{"compound": "Mo₃S₄Se₂", "system": "nanosheet, in-plane strain: +1%, biaxial", "method": "LDA", "remark": "doubtful", "ionisation energy [eV]": 6.25}